{"compound": "Ba(N₃)₂", "space_group": "P2₁/m, monoclinic", "method": "r2SCAN", "mass density [g/cm3]": 3.23, "formation energy with respect to competing phases [meV/atom]": 65, "cohesive energy (E_coh) [eV per atom]": 4.63, "experiment": "density 3.22 g/cm³"}